{"compound": "W₃VS₇Se", "space_group": "No. 156", "system": "Br dopant on a Se site (Br_{Se}), 1 in 4", "method": "MACE-MPA-0 (machine-learned potential)", "remark": "doubtful: it includes the strain energy of another functional's geometry", "substitution energy [eV]": 1.05}
{"compound": "LaYO3", "space_group": "P-6m2", "method": "HSE06", "lattice parameter a [Å]": 6.136, "lattice parameter c [Å]": 3.136, "ρ_calc [g/cm³]": 4.478, "average nearest-neighbor distance ⟨dNN⟩ [Å]": 2.331, "mean bond length at the Y site for 6-fold coordination [Å]": 2.307}
{"compound": "Ba₂CaAl₂P₄", "space_group": "No. 12", "method": "HSE06", "lattice parameter a [Å]": 15.65, "unit-cell parameter b [Å]": 4.018, "lattice parameter c [Å]": 7.600, "ρ_calc [g/cm³]": 3.641, "average nearest-neighbor distance ⟨dNN⟩ [Å]": 2.606, "β angle of the conventional unit cell [degrees]": 110.0}
{"compound": "In2BiSbTe4", "space_group": "P2/m", "system": "P substituting for Te (next to 2 Bi, 3 In and 1 Sb), 1 in 16", "method": "SevenNet-l3i5+D3(BJ) (machine-learned potential)", "substitution energy [eV]": 0.26}
{"compound": "Y₃RhAl₃Sn₂(10-10)", "space_group": "No. 189", "system": "12.4 Å film", "method": "vdW-DF3-opt2", "remark": "doubtful: it includes the strain energy of another functional's geometry", "E_surf [J m-2]": 1.22}
{"compound": "Y₂PdAuAl₄(010)", "space_group": "No. 38", "system": "10.9 Å film", "method": "WC", "work function Φ [eV]": 3.71}
{"compound": "PuPt2", "space_group": "Fd-3m", "system": "neutral Pt-on-Pu antisite, 24-atom cell", "method": "MS1", "mean density of states in a window of roughly ±0.4 eV centred on EF [states/eV per atom]": 1.954, "DOS spin polarization near EF [%]": 75.84, "total spin magnetic moment of the cell [μB]": 34.9, "largest single-site spin moment (m_max) [μB]": 5.163}
{"compound": "CsAgS3", "space_group": "C2/c", "system": "(110) surface, 10.3 Å film", "method": "SCAN+rVV10", "remark": "doubtful: a label or description may not fit the structure that was computed", "calculated direct band gap [eV]": 1.907}
{"compound": "LiNbO3-type magnesium metastannate(11-20)", "system": "7.9 Å film", "method": "MACE-MPA-0 (machine-learned potential)", "E_surf [J m-2]": 1.45}
{"compound": "In₂Ga₃Al₃Sb₈", "space_group": "No. 1", "system": "Te dopant on a Sb site (TeSb) (site 6 of 8), 1 in 16", "method": "LDA", "remark": "doubtful: it includes the strain energy of another functional's geometry", "substitution energy [eV]": 0.13}
{"compound": "Ti₂Nb₃N₅(100)", "space_group": "No. 12", "system": "10.2 Å film", "method": "PBEsol", "mean density of states in a window of roughly ±0.2 eV centred on EF [states/eV per atom]": 0.407}
{"compound": "Zr₅FeSb₃", "space_group": "No. 193", "method": "PBEsol+DMFT", "largest paramagnetic-state d-shell local moment at long times [μB]": 1.151, "largest equal-time local magnetic moment of any d shell [μB]": 2.030}
{"compound": "YCoGe₂", "space_group": "No. 63", "method": "SevenNet-l3i5 (machine-learned potential)", "atomic volume [Å3/atom]": 17.9}
{"compound": "calcium metagermanate (CaGeO₃)", "space_group": "No. 148", "system": "neutral Ca vacancy (VCa), 40-atom cell, from the pure elements", "method": "r2SCAN", "energy of formation [eV]": 9.28}
{"compound": "Zn₂HfO₄", "space_group": "No. 12", "method": "DD-PBE0", "calculated Eg [eV]": 5.16}
{"compound": "WRu4Al3", "space_group": "I4/mmm", "system": "(100) surface, 4.2 Å film", "method": "PBEsol+DMFT", "largest paramagnetic-state d-shell local moment at long times [μB]": 0.260, "largest equal-time local magnetic moment of any d shell [μB]": 1.503, "quasiparticle mass enhancement": 1.233}